Calculated properties

When monoclinic bismuth chromium selenide (BiCrSe<sub>3</sub>) (P2<sub>1</sub>/m) (absolute temperature 600 K) is calculated with r2SCAN+rVV10, the frequency below which heat is carried in 100 nm grains (50%) is 38 cm-1 and the frequency below which heat is carried in 100 nm grains (90%) is 103 cm-1. We ran r²SCAN on tetragonal Mg-Ti-Rh compound MgTiRh (P4/nmm) and found that its phonon energy below which half of the resistivity at 77 K lies is 17 meV.